First-principles data

reaction Al(hfac)Cl* → AlCl* + hfac* on Al-terminated θ-CuAl2(001), hfac: hexafluoroacetylacetonate
functional: rev-vdW-DF2
remark: DFT didn't follow the whole path
stretched Al-O bond length in the TS geometry (bond breaking): 2.78 Å
absolute value of the transition-state imaginary frequency, frozen slab: 14 cm-1
net charge on the adsorbate at the saddle point (Bader partitioning): -2.52 e
E_ZPE(TS) − E_ZPE(IS): -0.03 eV

reaction Al(acac)(CH3)* → Al(CH3)* + acac* on Cu(111), acac: acetylacetonate
functional: rev-vdW-DF2
stretched Al-O bond length in the TS geometry (bond breaking): 2.94 Å
absolute value of the transition-state imaginary frequency, frozen slab: 55 cm-1
net charge on the adsorbate at the saddle point (Bader partitioning): 0.20 e
E_ZPE(TS) − E_ZPE(IS): -0.05 eV

CH3O transfer from adsorbed Al(CH3CH(CH2)CH3)(CH3O) to the Al-terminated Al3Ta(110) surface leaving adsorbed Al(CH3CH(CH2)CH3)
functional: rev-vdW-DF2
stretched Al-O bond length in the TS geometry (bond breaking): 2.54 Å
absolute value of the transition-state imaginary frequency, frozen slab: 122 cm-1
net charge on the adsorbate at the saddle point (Bader partitioning): -0.72 e
E_ZPE(TS) − E_ZPE(IS): -0.01 eV